Calculated properties

[PBEsol] InAl2As2Bi in P3m1: C33 = 94.63 GPa, C44 = 14.39 GPa, Poisson's ratio from the Hill-averaged bulk and shear moduli = 0.335, vL (polycrystal) = 3.746 km/s, vt (polycrystal) = 1.864 km/s, elastic Debye temperature θD = 207.0 K
[GFN1-xTB (tight binding)] WTiSSe3 in P3m1, No. 156: C33 = 79.18 GPa, C44 = 1.93 GPa
[AM05] TiSF2 in P4/mmm, No. 123, at the lattice parameters of HfSF2: C33 = 160.0 GPa, C44 = 33.39 GPa, Poisson's ratio from the Hill-averaged bulk and shear moduli = 0.162, vL (polycrystal) = 6.517 km/s, vt (polycrystal) = 4.139 km/s, elastic Debye temperature θD = 495.3 K
[vdW-DF-C09] CaCl2 (calcium chloride) in R-3m, No. 166: C33 = 19.49 GPa, C44 = 12.34 GPa, Poisson's ratio from the Hill-averaged bulk and shear moduli = 0.286